YSc3Hf5Ge8Se24 (space group Cm), species: O2; r2SCAN+D4; energy given off on taking up O2 7.79 eV per molecule; mass that the first step takes up as O2 3.6 %
titanium oxide Ti₃O (space group No. 51), species: O2; DFT (r2SCAN); energy given off on taking up O2 11.28 eV per molecule; mass that the first step takes up as O2 5.0 %
intermetallic Mn₉Al (space group No. 129), species: O2; DFT (r2SCAN); energy given off on taking up O2 10.04 eV per molecule; mass that the first step takes up as O2 4.6 %
PtGe2 (space group Pnnm), species: O2 Si; DFT (r2SCAN); energy given off on taking up O2 5.42 eV per molecule; mass that the first step takes up as O2 4.7 %; energy given off on taking up solid Si 0.34 eV per Si atom; mass that the first step takes up as Si 8.3 %